DFT results

## TiC in P-6m2, on the lattice of TiN
PBEsol+DMFT results
computed VBM–CBM gap: 0.00 eV

## SnPtS2SeTe in Cm, monoclinic
rVV10 results
computed VBM–CBM gap: 0.00 eV

## KNaTa2O6 in Fm-3m, -4.5% biaxial strain in the (001) plane, other dimensions held
HSE06 hybrid DFT results
computed VBM–CBM gap: 3.82 eV

## SrCoCu2O4 in P4/mmm, tetragonal
mTASK results
computed VBM–CBM gap: 0.00 eV

## Ti2WB2 in P4/mbm, tetragonal
HSE06 hybrid DFT results
computed VBM–CBM gap: 0.00 eV

## CsCuCdSe2 in Cmme, orthorhombic
PBE0 results
computed VBM–CBM gap: 3.41 eV

## Cd3Zn2Se4Te in Imm2
PBEsol0 results
computed VBM–CBM gap: 1.85 eV

## In2Al3As2Sb3 in Imm2
GGA-PBEsol results
computed VBM–CBM gap: 0.51 eV

## LaZn4In in Cmmm, orthorhombic
HSE03 results
computed VBM–CBM gap: 0.00 eV

## BaSiF6 in Fm-3m, cubic, (001) plane strained biaxially by +4.5%, remaining dimensions unchanged
HSE06 hybrid DFT results
computed VBM–CBM gap: 8.58 eV

## AgSnGaF6 in P3, trigonal, -1.5% (0001) biaxial strain
GGA-PBEsol results
computed VBM–CBM gap: 3.40 eV

## LuIr in P63/mmc, hexagonal, uniaxial strain ∥ [0001]: +2.4%, transverse dimensions constant
HSE12s results
computed VBM–CBM gap: 0.00 eV